NbGe₂ (niobium digermanide) [#70] | GGA-PBEsol (remark: without LO-TO splitting) | ω_max(Γ) 279 cm⁻¹
Ca₂Bi₂O₇ [#2] | GGA-PBEsol | bulk modulus K 72 GPa
NaAgF₆ [#148] | DFT-LDA | polycrystalline shear modulus in the Voigt-Reuss-Hill approximation 11.34 GPa | E_Hill 30.94 GPa | elastic constant C11 55.68 GPa | elastic constant C12 29.99 GPa | elastic constant C13 29.89 GPa
Ca₆HfO₈ [#225] | HSE | formation energy -3.15 eV per atom
Mg₂CdHg₄S₇ [#160] | PET-OMat-S+D3(BJ) (machine-learned potential) | volume 24.7 A^3/atom
Cu2Al [Cmc21] | DFT-LDA | volume 12.3 A^3/atom
ordered PbZr₀.₅Ti₀.₅O₃ [#8], -4.5% biaxial strain in the (010) plane, other dimensions held | SCAN | theoretical electronic band gap 2.70 eV
HfTe₂ (hafnium ditelluride) [#186] | r2SCAN+rVV10 | electronic density of states near the Fermi level (within about 0.2 eV) 0.195 states/eV per atom
CGe3Si6 [Imm2] | DFT-LDA | volume 18.2 A^3/atom
ordered Mg₀.₅Zn₀.₅S₀.₅Se₀.₅ [#115], +2% biaxial strain in the (001) plane | r²SCAN | volume 23.0 A^3/atom
TaAu₅ [#65] | MACE-MPA-0 (machine-learned potential) (remark: doubtful: it relaxed to a cell whose proportions differ from the given one's by over 8%) | softest optical mode frequency at q = 0 (negative if unstable) 34.97 cm⁻¹
Sr₂BiCl₂ [#139] | AM05 (remark: doubtful: it includes the strain energy of another functional's geometry) | formation energy -1.61 eV per atom